Crystal & Space group & Case & Functional & Remark & Result \\
\hline
Ga$_2$Al$_2$N$_3$P & Cmm2 & - & DFT-HSE06 & - & atomic volume 13 Å3/atom \\
MgGeAsP & I212121 & - & r²SCAN+D3(BJ) & - & average high-frequency dielectric constant 9.067; long-wavelength refractive index n$_∞$ averaged over polarisation directions 3.011 \\
RaSrF$_2$ & R$\bar{3}$m & - & PET-MAD-S 1.6 (machine-learned potential) & - & elastic tensor component C$_{44}$ 16.32 GPa; polycrystalline Poisson's ratio ν (Hill average) 0.289; v$_L$ (polycrystal) 3.677 km/s; transverse acoustic velocity v$_T$ in polycrystalline form 2.003 km/s; Debye temperature (elastic) 212.0 K \\
Mg2Hg2ZnS5 & R3m & -1.5% biaxial strain in the (11-20) plane & r²SCAN+rVV10 & - & strain energy 2.996 meV atom⁻¹; mean biaxial stress (tension positive) -1.369 GPa \\
MoPt$_2$Au$_2$ & P$\bar{3}$m1 & +2% axial strain in the [1$\bar{1}$00] direction & DFT-PBEsol & - & calculated bandgap 0.0 eV \\
MgY$_3$O & Pm$\bar{3}$m & - & PET-OMAD-S (machine-learned potential) & - & B$_0$ 72 GPa \\
SrCaPt$_2$Ge$_6$ & Amm2 & with the lattice vectors of BaSrPt$_2$Ge$_6$ & DFT-PBEsol & without LO-TO splitting & highest phonon wavenumber at q = 0 (without LO–TO splitting) 236 cm-1 \\
TlPSSe$_2$ & Immm & with the lattice vectors of CsPSSe$_2$ & DFT-HSE06 & without LO-TO splitting & highest phonon wavenumber at q = 0 (without LO–TO splitting) 527 cm-1 \\
NaLi5Cl3Br3 & P1 & - & BEEF-vdW & doubtful: it includes the strain energy of another functional's geometry & formation energy from the elements -1.9 eV per atom \\
In$_2$Ga$_3$AlP$_6$ & P$\bar{4}$m2 & - & DFT-PBEsol & - & hole eff. mass (directional harmonic avg.) 0.212 m_e; Voigt–Reuss–Hill shear modulus 43.02 GPa; modulus of elasticity (Hill average) 109.1 GPa; elastic tensor component C$_{11}$ 143.9 GPa; elastic tensor component C$_{12}$ 31.72 GPa \\
Cd3Se2Te & Pmm2 & - & PET-OMat-S (machine-learned potential) & - & atomic volume 32 Å3/atom \\
MgAl2SeS2Te & P1 & - & SevenNet-0 (machine-learned potential) & - & atomic volume 25 Å3/atom \\